{"compound": "GaPO2S2", "space_group": "C2", "method": "r2SCAN", "V_zz(Ga) [×10²¹ V/m²]": -5.61, "EFG asymmetry parameter η at the Ga site": 0.93, "absolute value of the nuclear quadrupole coupling constant of gallium [MHz]": 23.2, "highest-frequency Ga NQR line [MHz]": 13.2, "V_zz(P) [×10²¹ V/m²]": 1.18, "EFG asymmetry parameter η at the P site": 0.17}
{"compound": "TaNb14Ir", "space_group": "Cmmm", "method": "r2SCAN", "V_zz(Ta) [×10²¹ V/m²]": 16.8, "EFG asymmetry parameter η at the Ta site": 0.42, "absolute value of the nuclear quadrupole coupling constant of tantalum [MHz]": 1284, "highest-frequency Ta NQR line [MHz]": 270}
{"compound": "RbY(SeO4)2", "space_group": "P-3m1", "method": "r2SCAN", "V_zz(Se) [×10²¹ V/m²]": -7.30, "EFG asymmetry parameter η at the Se site": 0.00}
{"compound": "Sr2Zn2GeSi", "space_group": "P-6m2", "method": "r2SCAN", "V_zz(Sr) [×10²¹ V/m²]": -1.20, "EFG asymmetry parameter η at the Sr site": 0.00, "absolute value of the nuclear quadrupole coupling constant of strontium [MHz]": 8.85, "highest-frequency Sr NQR line [MHz]": 1.48, "V_zz(Ge) [×10²¹ V/m²]": -1.33, "EFG asymmetry parameter η at the Ge site": 0.00}
{"compound": "RhGe13Si17P", "space_group": "P1", "method": "r2SCAN", "V_zz(Rh) [×10²¹ V/m²]": -24.7, "EFG asymmetry parameter η at the Rh site": 0.16, "V_zz(P) [×10²¹ V/m²]": -6.44, "EFG asymmetry parameter η at the P site": 0.06}
{"compound": "Sc3Ga2Al", "space_group": "Cmmm", "method": "r2SCAN", "V_zz(Ga) [×10²¹ V/m²]": -0.50, "EFG asymmetry parameter η at the Ga site": 0.36, "absolute value of the nuclear quadrupole coupling constant of gallium [MHz]": 2.06, "highest-frequency Ga NQR line [MHz]": 1.05, "V_zz(Al) [×10²¹ V/m²]": 0.23, "EFG asymmetry parameter η at the Al site": 0.40}
{"compound": "Mg2Pt5Au", "space_group": "Pbam", "method": "r2SCAN", "V_zz(Mg) [×10²¹ V/m²]": -0.15, "EFG asymmetry parameter η at the Mg site": 0.94, "absolute value of the nuclear quadrupole coupling constant of magnesium [MHz]": 0.719, "highest-frequency Mg NQR line [MHz]": 0.192}
{"compound": "CaPd3Rh4O12", "space_group": "Im-3", "method": "r2SCAN", "V_zz(Ca) [×10²¹ V/m²]": 0.00, "V_zz(Rh) [×10²¹ V/m²]": 5.89, "EFG asymmetry parameter η at the Rh site": 0.00, "V_zz(O) [×10²¹ V/m²]": -9.82, "EFG asymmetry parameter η at the O site": 0.55, "absolute value of the nuclear quadrupole coupling constant of oxygen [MHz]": 6.08}